Computed values

BLYP predicts that Ti2Nb2VN5 in I4mm, tetragonal (+2% (100) biaxial strain) has a mean atomic volume of 10.7 Å³/atom. MACE-MPA-0 (machine-learned potential) gives Te3MoO12 in P4/m, tetragonal a mean atomic volume of 13.4 Å³/atom. DFT-PBE predicts that Al2PAs in R3m has an isotropic aggregate VS of 3.800 km s⁻¹ and a Debye characteristic temperature from elastic data of 447.6 K. DFT-PBE predicts that Co3InN in Pm-3m, cubic has a DOS near EF (about ±0.2 eV) of 0.597 states/eV per atom, a spin polarization near EF of -38.20 % and a highest spin magnetic moment among all atomic sites of 0.948 μ_B.